## hafnium(IV) silicate (space group No. 115), constrained to the HfTiO4 lattice
PBE results
calculated energy gap: 1.21 eV
experiment: unstrained HfSiO4 (amorphous): band gap = 6.0 eV

## NbSi4CGe4 (space group R3m)
rev-vdW-DF2 results
DOS within ~0.2 eV of EF: 0.385 states/eV per atom

## K2LiV3F12 (space group No. 166)
PBE+U results
cell volume per atom: 16.0 Å^3/atom

## MgSi2 (space group No. 166), uniaxial strain ∥ [0001]: +1.6%, transverse dimensions constant
PBEsol results
nearest-neighbor distance averaged over all atoms: 2.541 Å
shortest bond length from Si to its first coordination sphere: 2.377 Å
distance from silicon to the furthest atom in its first coordination sphere: 2.377 Å

## Cr4ZnGeC2 (space group No. 187)
SevenNet-l3i5 (machine-learned potential) results
GH: 50.25 GPa
Young's modulus (Voigt–Reuss–Hill average): 135.6 GPa
elastic stiffness coefficient c11: 222.7 GPa
elastic stiffness coefficient c12: 107.2 GPa
elastic stiffness coefficient c13: 110.2 GPa
elastic stiffness coefficient c33: 253.2 GPa

## CsCl-type ruthenium monoaluminide, (111) plane strained biaxially by +2%, remaining dimensions unchanged
rev-vdW-DF2 results
DOS within ~0.2 eV of EF: 0.848 states/eV per atom
average vF: 5.266 10⁵ m/s
E_strain: 15.82 meV per atom
mean biaxial stress (tension positive): 8.831 GPa

## PtAuGe2 (space group No. 58)
SevenNet-l3i5 (machine-learned potential) results
GH: 16.40 GPa
Young's modulus (Voigt–Reuss–Hill average): 46.90 GPa

## palladium, (110) in-plane biaxial strain of -1%
revPBE results
DOS within ~0.2 eV of EF: 2.079 states/eV per atom
average vF: 2.978 10⁵ m/s

## Pb2HfTiO6 (space group P4/mmm), at 6 GPa
SevenNet-0 (machine-learned potential) results
cell volume per atom: 13.1 Å^3/atom

## α-bismuth iron oxide, (0001) in-plane biaxial strain of -4.5%
PBEsol results
remark: not the ground state
net magnetization: 0.65 Bohr magnetons per atom
experiment: BiFeO3 (perovskite): saturation moment per atom = 0.01 μB (in a saturating field, 5 K, weak ferromagnetism of canted antiferromagnet, epitaxial film, SQUID magnetometry)

## Na2TaNbO6 (space group R3), -0.75% biaxial strain in the (0001) plane
PET-OMat-S (machine-learned potential) results
remark: without LO-TO splitting
highest Γ-point phonon frequency: 768 cm⁻¹

## Sn3S2Se4 (space group No. 156)
PBE+D3(BJ) results
formation enthalpy: -0.41 eV atom⁻¹

## GaBCO, sheet
PBEsol results
remark: without LO-TO splitting
highest Γ-point phonon frequency: 1001 cm⁻¹

## WMo2 (space group No. 69), uniaxial [001] strain of +2%
r²SCAN results
DOS within ~0.2 eV of EF: 0.488 states/eV per atom
average vF: 8.243 10⁵ m/s

## MgAlCH (space group No. 123), uniaxial [110] strain of +1.5%
PBEsol results
DOS within ~0.2 eV of EF: 0.112 states/eV per atom
E_strain: 0.957 meV per atom
uniaxial tensile stress (negative in compression): 2.087 GPa

## Cu2GaAlO4 (space group No. 164)
r²SCAN results
formation enthalpy: -1.89 eV atom⁻¹